Computed values

formula	space group	case	method	remark	log₁₀ c_eq (dissolved B atoms per host atom, T = 100 °C)	log₁₀ c_eq (dissolved B atoms per host atom, T = 400 °C)	log₁₀ c_eq (dissolved B atoms per host atom, T = 800 °C)
tantalum nitride	P-62m	B interstitial defect (B(i)), B kicks out one N and occupies its site, B2H6 and H2 partial pressures of 1 bar each, neglecting compound formation	RPBE on rescaled r2SCAN geometries	not checked against measurements	-36.1	-17.6	-8.9